DFT results

With r2SCAN, we obtain for the Zn_{Ga}–H_{i} pair in CuAu-I ordered InGaAs2 in P-4m2, no. 115 (net charge 0 e, In/Ga ordering on alternate (001) planes, unlike the near-random real alloy) (remark: such values missed their lab check; one k-point can split like atoms by about 0.3 eV) an As 3d initial-state CLS (binding-energy scale, perfect-crystal reference) of one atom at a distance of 2.5 Å from the defect centre of 0.32 eV, a mean initial-state As 3d binding energy shift of 2 atoms at 2.6 Å from the defect centre, relative to the pristine crystal of -0.17 eV, an As 3d initial-state CLS (binding-energy scale, perfect-crystal reference) of one atom at a distance of 2.9 Å from the defect centre of -0.22 eV, a mean initial-state As 3d binding energy shift of 2 atoms at 4.6 Å from the defect centre, relative to the pristine crystal of 0.03 eV and an As 3d initial-state CLS (binding-energy scale, perfect-crystal reference) of one atom at a distance of 4.9 Å from the defect centre of 0.05 eV.
Calculations on the As_{Ga}–Si_{Ga} pair in gallium monoarsenide (defect charge of +1) with r2SCAN (remark: such values missed their lab check; one k-point can split like atoms by about 0.3 eV) yield an As 3d initial-state CLS (binding-energy scale, perfect-crystal reference) of one atom at a distance of 4.5 Å from the defect centre of 0.24 eV.